Computed values

When gaseous TeH(OtBu) (name: (tert-butoxo)hydridotellurium) is calculated with ωB97M-V//ωB97X-D3(BJ), the Te 5p component of the MO hosting the attached electron after geometry relaxation of the anion is 64 %, the O 2p component of the MO hosting the attached electron after geometry relaxation of the anion is 25 % and the excess-electron orbital RMS radius (optimised anion) is 2.1 Å.
When a Ga atom (bonded to 4 O; 3.32 Å from the defect) at interstitial H (charge -1; as a hydroxyl; nearest metals In at 2.4 Å, In at 2.5 Å, In at 2.5 Å, In at 2.9 Å and Ga at 3.2 Å) in a-In-Ga-O (cation ratio In:Ga = 2:1) is calculated with r2SCAN (remark: such values missed their lab check; a learned potential made the glass; it may ionize in a larger cell; metals trap two of the electrons, and in HSE06 such forms are almost never as stable as charge +1; includes a lasting rearrangement of the glass), the C_Q (e²qQ/h) of ⁷¹Ga is 20.6 MHz and the η (EFG) is 0.74.
We ran r2SCAN on r2SCAN+rVV10 geometries on one Ne atom in amorphous MgAl2O4 (remark: not checked against measurements; a learned potential made the glass) and found that its insertion energy at the most favorable site (from the gas phase, negative when bound, median across 5 cells) is 0.40 eV.
When the reaction N-TaCl4* + N2H4 → N-TaCl3(NHNH2)* + HCl (co-reactant's ligand exchange; following N-H* + TaCl5 → N-TaCl4* + HCl; the grafted Ta is bonded to one N of the surface; one surface proton has also moved) on β-Si3N4(0001) surface with 6.0 NH2/nm² and 6.0 NH/nm² (cell area 1.50 nm²) is calculated with HSE06-D3(BJ)//r2SCAN+rVV10 (remark: not checked against measurements; other bonds change too), the reaction energy from separated reactants to separated products is 1.26 eV, the pre-desorption reaction energy E_rxn (vs. separated reactants) is 0.29 eV and the energy change on desorption of the product molecule (adsorbed → gas) is 0.97 eV.
We ran ωB97M-V/SMD//B3LYP-D4 on the aqueous-phase hydrolysis of the Ge-O linkage by H3O⁺ in the Ge(OGeH3)(OH)2-OGeH3 cluster representing GeO2 (explicit solvation by 3 further H2O, 1 mol dm⁻³ etchant, by an associative mechanism) (remark: this method missed its lab check; probably too high, as the hydronium must stay beside the bond) and found that its contribution of the gas-phase electronic energy to Δ‡G at T = 25 °C is -87.6 kJ/mol, its continuum solvation contribution to ΔG‡ at 25 °C is 55.4 kJ/mol, its zero-point energy contribution to the Gibbs free energy of activation at 25 °C is 15.3 kJ/mol, its ΔH_therm contribution to ΔG‡(25 °C) is -7.8 kJ/mol and its -TΔS term in the Gibbs free energy barrier at 25 °C is 72.1 kJ/mol.
When gaseous SiFBrI (name: bromofluoroiodosilyl radical) is calculated with G0W0@ωB97X-D3(BJ)//ωB97X-D3(BJ) (remark: not checked against measurements), the ionization energy of occupied level 7, counted from the highest, degenerate levels grouped is 12.8 eV, the ionization energy of occupied level 8, counted from the highest, degenerate levels grouped is 14.9 eV, the ionization energy of occupied level 9, counted from the highest, degenerate levels grouped is 15.4 eV, the ionization energy of occupied level 10, counted from the highest, degenerate levels grouped is 16.4 eV, the ionization energy of occupied level 11, counted from the highest, degenerate levels grouped is 18.8 eV and the ionization energy of occupied level 12, counted from the highest, degenerate levels grouped is 21.9 eV.
When ZrO2 in space group Pca2₁ (No. 29) ((011) film, εxx = εyy = -2%, lowest unconstrained switching pathway found, 32 f.u. switched) is calculated with r2SCAN+rVV10, the VTS per cation is 33.26 Å³ and the calculated bandgap (at the transition state) is 4.49 eV.
When a single Ag adatom on the Ni(100) surface is calculated with RPBE, the shortest adatom–Ni bond length at the saddle point of the hop with the lowest activation energy is 2.56 Å, the Δz from the clean surface's topmost atom, at the saddle point of the hop with the lowest activation energy is 2.17 Å, the atoms-in-molecules (AIM) charge at the saddle point of the minimum-barrier hop is 0.03 e and the magnitude of the adatom's Hirshfeld magnetic moment (spin only) at the easiest hop's transition state is 0.02 Bohr magnetons.
When an interstitial H atom near the interface of In0.5Ga0.5As strained in-plane to InP(001) (8.9 Å into In0.5Ga0.5As off interface 1, relaxed to 1 As bond(s) at charge +1 and to 1 Ga bond(s) at charge -1) is calculated with HSE06 (remark: one site in one model; this method missed its lab check), the effective correlation energy U_eff at charge state 0 is -0.67 eV.
When Ti hopping between interstitial positions in rutile germanium dioxide (path: the lowest for long-range travel along one line, charge +2) is calculated with r2SCAN (remark: not checked against measurements), the lowest principal component of the activation elastic dipole tensor, transition state minus the orientation average of the ground state (positive if the crystal expands) is -18.7 eV, the middle eigenvalue of ΔP = P_saddle − ⟨P_ground state⟩, with ⟨ ⟩ the average over orientations (positive for lattice expansion) is -13.8 eV and the highest principal value of the activation elastic dipole tensor (saddle point minus orientation-averaged ground state, positive for expansion) is 8.6 eV.
When a Cr-on-B substitution in c-boron nitride (charge -2, spin 5/2, about Td symmetry, nucleus: N with 3 B at 1.48 Å and 1 Cr at 1.88 Å, 1.88 Å from the atom with the most spin, mean of 4 alike) is calculated with PBEsol on HSE06 geometries, the ¹⁴N Fermi contact hyperfine constant is -1.62 MHz, the ¹⁴N anisotropic hyperfine constant b (A∥ = a + 2b) is 0.41 MHz, the ¹⁴N quadrupole coupling constant e²qQ/h is -2.47 MHz and the local spin population from Voronoi analysis is 0.089 electrons.
We ran LAK on r2SCAN geometries on an In atom (bonded to 4 O; 3.19 Å from the defect) at interstitial H (charge -1; as H on metal; nearest metals In at 1.8 Å, Zn at 2.7 Å, In at 2.8 Å, Zn at 2.9 Å and Zn at 2.9 Å) in a-In-Zn-O (cation ratio In:Zn = 1:5) (remark: such values missed their lab check, which had only other elements; a learned potential made the glass; usually not the lowest form at this charge; includes a lasting rearrangement of the glass) and found that its C_Q(¹¹⁵In) is -167 MHz.
We ran RPBE on rescaled r2SCAN geometries on one S atom captured by the W monovacancy in hexagonal tungsten carbide (WC) (P-6m2) (vacancy creation plus S insertion beside 2 C, H2S dissociating to supply S and give off H2, removed W at the pure element's chemical potential) (remark: not checked against measurements) and found that its dissolution energy neglecting zero-point vibrations is 6.95 eV and its ΔE_sol (with r2SCAN ZPE correction) is 6.88 eV.
When the reaction HF(g) → HF(surface, split or whole) on OH-bearing a-SiO2 + 2.8 HF(ads)/nm² in a rearranged geometry (1.45 nm² supercell) is calculated with RPBE//r2SCAN+rVV10 (remark: not checked against measurements; a rebuilt layer, which a real surface needn't reach; one patch of a glass that a learned potential made), the ΔEr averaged over coverage from 0 to this value is -0.69 eV and the incremental reaction energy, averaged from 1.4 per nm² up to this coverage is -0.58 eV.
When the aqueous cleavage of the Sn-O bond of Sn(CH3)(OH)2-OSn(OH)2CH3 (a cluster model of a tin-oxo resist) by HF with H3O⁺ (3 additional explicit water molecules, 1 M preassociated etchant, incoming ligand binds to the metal first) is calculated with r2SCAN-D4/SMD//B3LYP-D4 (remark: this method missed its lab check; the metal has fewer neighbors than in many solids, so may react far more easily than its film; the metal may hold too few waters; ωB97M-V's barriers on metals are below measured ones; forms with a further bridge, which can be much lower, were left out), the Gibbs free energy of activation ΔG‡ at 25 °C for the greatest climb from the reactants or any previously reached minimum is 31.6 kJ/mol and the log₁₀(k_TST/s⁻¹) per bond (25 °C, [preassociated etchant] = 1 M) is 7.3.
We ran G0W0@ωB97X-D3(BJ)//ωB97X-D3(BJ) on gaseous ZnMeCl (name: chloro(methyl)zinc) and found that its ionization energy of occupied level 1, counted from the highest, degenerate levels grouped is 11.0 eV.